sX-LDA predicts that trigonal ZrWSe₃Te (P3m1, no. 156) (under 4 GPa) has a N(E) within ~0.2 eV of E_F of 0.363 states/eV per atom.